{"compound": "ReIr5", "space_group": "Cmmm", "method": "hybrid DFT (HSE06)", "θ_D from elastic constants [K]": 459.2}
{"compound": "Hf2Sn", "space_group": "Cmmm", "method": "hybrid DFT (HSE06)", "θ_D from elastic constants [K]": 255.6}
{"compound": "GaAuBi2", "space_group": "R3m", "method": "DFT (PBEsol)", "θ_D from elastic constants [K]": 63.19}
{"compound": "K2CdBr2Cl2", "space_group": "C2/m", "method": "PET-OMAD-S (machine-learned potential)", "θ_D from elastic constants [K]": 174.9}
{"compound": "ZrAlC2", "space_group": "P4/mmm", "method": "DFT (LDA)", "θ_D from elastic constants [K]": 688.8}
{"compound": "ScTaO4 (scandium tantalate)", "space_group": "I-4m2", "method": "DFT (LDA)", "θ_D from elastic constants [K]": 430.5}
{"compound": "Ga4SeSTe4", "space_group": "P1", "method": "MACE-MPA-0 (machine-learned potential)", "θ_D from elastic constants [K]": 186.8}
{"compound": "SnPb4Si3", "space_group": "Amm2", "method": "MACE-MPA-0 (machine-learned potential)", "θ_D from elastic constants [K]": 114.2}
{"compound": "CsKPdO2", "space_group": "C2/m", "method": "DFT (PBEsol)", "θ_D from elastic constants [K]": 235.3}
{"compound": "Cu2ZnTiS4", "space_group": "I-42m", "method": "N12", "θ_D from elastic constants [K]": 305.2}
{"compound": "CdZn2In2O6", "space_group": "R3m", "method": "DFT (PBEsol)", "θ_D from elastic constants [K]": 337.3}
{"compound": "W3Mo", "space_group": "P4/mmm", "method": "DFT (PBEsol)", "θ_D from elastic constants [K]": 391.6}
{"compound": "MgHfCuZn", "space_group": "F-43m", "method": "DFT (PBEsol)", "θ_D from elastic constants [K]": 332.8}
{"compound": "LaYMn2Os2P4", "space_group": "C222", "method": "DFT (PBEsol)", "θ_D from elastic constants [K]": 430.1}
{"compound": "SrLa2TiO6", "space_group": "R-3", "method": "DFT (PBEsol)", "θ_D from elastic constants [K]": 390.5}
{"compound": "BaIn2", "space_group": "P6/mmm", "method": "DFT (r2SCAN)", "θ_D from elastic constants [K]": 195.0}
{"compound": "RbMgTeI", "space_group": "P3m1", "method": "DFT (PBEsol)", "θ_D from elastic constants [K]": 143.1}
{"compound": "NbFeCoSi", "space_group": "F-43m", "method": "BEEF-vdW", "θ_D from elastic constants [K]": 453.1}
{"compound": "RbCa2TaO5", "space_group": "Immm", "method": "DFT (PBEsol)", "θ_D from elastic constants [K]": 457.3}
{"compound": "Cs3Rb2LiSb2", "space_group": "R-3m", "method": "DFT (PBEsol)", "θ_D from elastic constants [K]": 114.8}
{"compound": "Sr2AuP", "space_group": "R3m", "method": "PET-MAD-S 1.6 (machine-learned potential)", "θ_D from elastic constants [K]": 188.1}
{"compound": "Hg2Zn3S5", "space_group": "R3m", "method": "DFT (PBEsol)", "θ_D from elastic constants [K]": 244.3}
{"compound": "Sr2Au4ZnGaIn2", "space_group": "C222", "method": "DFT (PBEsol)", "θ_D from elastic constants [K]": 139.0}
{"compound": "BaSiS3", "space_group": "C2/m", "method": "DFT (PBEsol)", "θ_D from elastic constants [K]": 235.6}